{"compound": "4H-silicon carbide", "space_group": "P6_3mc", "system": "O at the C position, 4H polytype, charge +1, spin 1/2, on the hexagonal site of C, about Cs symmetry, nucleus: C with 4 Si at 1.85 to 1.88 Å, 1.85 Å from the atom with the most spin", "method": "HSE06", "¹³C isotropic hyperfine parameter a_iso [MHz]": 2.29, "b(¹³C) (where A∥ = a + 2b) [MHz]": 3.37, "net spin within the atom's Voronoi cell [electrons]": 0.037, "l = 1 component of the spin population in the atom's PAW sphere [electrons]": 0.008}
{"compound": "C", "space_group": "Fd-3m", "system": "F on C's site, charge +2, spin 1/2, about C3v symmetry, nucleus: C with 3 C at 1.47 to 1.48 Å, with the most spin, mean of 3 alike", "method": "r2SCAN on HSE06 geometries", "remark": "in a test radical the isotropic part was over 25% off the all-electron value", "¹³C isotropic hyperfine parameter a_iso [MHz]": 98.6, "b(¹³C) (where A∥ = a + 2b) [MHz]": 36.5}